Calculated properties

crystal	symmetry	system	functional	result	measured
L10 TiGa	P4/mmm	-1.2% uniaxial strain along [001]	GGA-PBE	lowest optical phonon at the zone centre (negative if imaginary) 194.4 cm⁻¹	-
cubic barium zirconate	#221	+1.6% biaxial strain in the (110) plane	DFT-LDA	lowest optical phonon at the zone centre (negative if imaginary) 79.42 cm⁻¹; mean electronic relative permittivity 4.925	unstrained BaZrO3 (Pm-3m): electronic permittivity = 4
Fe2NF	R-3m	-	MACE-MPA-0 (machine-learned potential)	lowest optical phonon at the zone centre (negative if imaginary) -33.77 cm⁻¹	-
HfSn3Se8	#166	-	MACE-MPA-0 (machine-learned potential)	lowest optical phonon at the zone centre (negative if imaginary) 40.35 cm⁻¹	-